Calculations on PtLi₂O₂ [Immm] with HSE06 yield a computed least direct gap of 3.76 eV.
With HSE06, we obtain for InTl₂NaF₆ [Fm3̄m] a computed least direct gap of 5.49 eV.